Calculated properties

At the r2SCAN with HSE06 band edges level, the point defect F_S in copper indium aluminum sulfide Cu2InAlS4 [I-42m] shows an E(+/0) - E_VBM of 1.17 eV, an E_CBM - E(+/0) of 0.59 eV, an E(0/-) - E_VBM of 1.24 eV and an E_CBM - E(0/-) of 0.52 eV.